First-principles data

crystal	space group	method	remark	result
β-WB	Cmcm	r2SCAN + spin-orbit coupling	not checked against measurements	EPC constant λ 0.701; a-axis transport EPC constant 0.745; λtr (∥ b) 0.680; λtr along the c axis 0.788; logarithmic mean phonon energy, ω_log 23.4 meV
Mn5Si3-type Ti5Si3	-	r²SCAN	not checked against measurements	EPC constant λ 0.253; a-axis transport EPC constant 0.277; λtr along the c axis 0.268; logarithmic mean phonon energy, ω_log 24.2 meV
L12 Al3Zr	-	PBEsol	not checked against measurements	EPC constant λ 0.369; transport electron-phonon coupling constant λtr 0.396; logarithmic mean phonon energy, ω_log 24.1 meV
half-Heusler MgPtSb	-	PBEsol	not checked against measurements	EPC constant λ 0.391; transport electron-phonon coupling constant λtr 0.388; logarithmic mean phonon energy, ω_log 11.6 meV